Simulation summary

huntite-type TbFe₃B₄O₁₂ by r2SCAN+U => electrons per atom (filled shells, Tb 5d) 1.1, band centre from the valence band top (filled shells, Tb 5d) -3.46 eV, electrons per atom (filled shells, Fe 3d) 5.6, band centre from the valence band top (filled shells, Fe 3d) -5.84 eV, electrons per atom (filled shells, B 2p) 1.0, band centre from the valence band top (filled shells, B 2p) -4.83 eV
Ti₆CrRu₅ intermetallic in Immm, no. 71 by r²SCAN => electrons per atom (filled shells, Ti 3d) 2.8, band centre from the Fermi level (filled shells, Ti 3d) -2.40 eV, electrons per atom (filled shells, Cr 3d) 5.1, band centre from the Fermi level (filled shells, Cr 3d) -1.86 eV, electrons per atom (filled shells, Ru 4d) 7.4, band centre from the Fermi level (filled shells, Ru 4d) -2.88 eV
CaBaP₄O₁₂ in P2₁/c, no. 14 by r²SCAN => distance to the next valence band 0.00 eV
YPt₂Zn₃ intermetallic in P6/mmm, no. 191 by r²SCAN => colour CIELAB (L*) 80, colour CIELAB (a*) 6, colour CIELAB (b*) 13, colour CIELAB (C*) 14
La₆Co₂Rh intermetallic in P-31m, no. 162 by r2SCAN+rVV10 => permittivity at 633 nm (ε1) -0.92, permittivity at 633 nm (ε2) 17
lithium neodymium rhodium oxide LiNd₂RhO₆ in P2₁/c, no. 14 by r²SCAN => nearest neighbours (Rh–O) 1.93 Å, nearest neighbours (Li–O) 2.02 Å, nearest neighbours (Nd–O) 2.36 Å
thallium iron gold iodide TlFe₂AuI₈ in C2/m, no. 12 by r2SCAN+U+rVV10 => band centre from the valence band top (filled shells, Au 5d) -3.12 eV, electrons per atom (filled shells, I 5p) 5.3, band centre from the valence band top (filled shells, I 5p) -2.25 eV
CaBiIn2O6 in R3 by r²SCAN => energy above hull 61 meV/atom, cohesive energy 4.50 eV/atom, density 6.92 g/cm³, formation energy with spin-orbit coupling -1.829 eV/atom
KCd₃Cl₇·4H₂O in P2₁/m, no. 11 by r2SCAN+rVV10 => field gradient Vzz (K) -1.03 ×10²¹ V/m², field gradient's asymmetry (K) 0.41, quadrupole coupling size (K) 1.49 MHz, highest NQR line (K) 0.768 MHz
magnesium osmium hydride Mg₂OsH₄ in Cmcm, no. 63 by r²SCAN => electrons per atom (filled shells, Os 5d) 7.7, band centre from the valence band top (filled shells, Os 5d) -2.26 eV, electrons per atom (filled shells, H 1s) 1.3, band centre from the valence band top (filled shells, H 1s) -5.28 eV
osmium oxide OsO₄ in C2/c, no. 15 by r2SCAN+rVV10 => electron density of states mass 4.1 m_e, effective density of conduction states at 300 K 2.1e+20 per cm³, distance to the next conduction band 0.00 eV, hole mass 5.5 m_e, hole density of states mass 11 m_e, effective density of valence states at 300 K 8.9e+20 per cm³
C₁₈H₁₈N₂ in P-1, no. 2 by r2SCAN+rVV10 => elastic constant (C24) 2.9 GPa, elastic constant (C25) 0.7 GPa, elastic constant (C26) 1.9 GPa, elastic constant (C34) 1.6 GPa, elastic constant (C35) -4.3 GPa, elastic constant (C36) -4.6 GPa
titanium nitride Ti₃N₂ in R-3c, no. 167 by r²SCAN => wavelength (dip in reflectance) 460 nm, reflectance (dip in reflectance) 43 %
platinum rhodium antimonide Pt₂RhSb in P4/mmm, no. 123 by r²SCAN => nearest neighbours (Pt–Pt) 2.79 Å, nearest neighbours (Rh–Sb) 2.79 Å
copper tin sulfide CuSn₄S₈ in F-43m, no. 216 by r²SCAN => shear modulus 26.6 GPa, Young's modulus 69.1 GPa, Poisson ratio 0.30, density 4.56 g/cm³, hydrostatic bulk modulus 57.9 GPa, universal anisotropy index 1.1
K₄Au₈Ga intermetallic in C2/m, no. 12 by r²SCAN => calculated band gap with spin-orbit coupling 0.00 eV